CaRhN (space group P4₂/mmc) | mBEEF | N(E) within ~0.4 eV of E_F 0.396 states/eV per atom